First-principles data

| Formula | Method | Remark | Standard deviation over samples of the transition level (+1/-1, between each charge's most stable site) [eV] |
|---|---|---|---|
| H_i in a-In-W-O (In:W = 14:1) | DD-PBE0 | a learned potential made the glass; not checked against measurements; single trapped electrons weren't searched, and may be lower in hybrids; some of its traps are shallow in r2SCAN, and may ionise in a larger cell | 0.16 |